DFT results

Pt4Ni (I4/m), (110) surface, 4.3 Å film by PBEsol+DMFT => max. long-lived d moment (PM state) 0.569 μB, instantaneous d-shell moment (maximum over sites) 1.077 μB, quasiparticle mass renormalisation 1.291